When L10 NiPd (P4/mmm) (1 + 1 superlattice) is calculated with GGA-PBEsol, the bulk resistivity × MFP, directional mean is 4.437 10⁻¹⁶ Ω m², the basal-plane ρλ is 4.373 10⁻¹⁶ Ω m² and the bulk resistivity × MFP, c direction is 4.570 10⁻¹⁶ Ω m².
When CoPd (P3̄m1) (periodic 2/2 multilayer) is calculated with GGA-PBEsol, the bulk resistivity × MFP, directional mean is 7.444 10⁻¹⁶ Ω m², the basal-plane ρλ is 6.345 10⁻¹⁶ Ω m² and the bulk resistivity × MFP, c direction is 11.39 10⁻¹⁶ Ω m².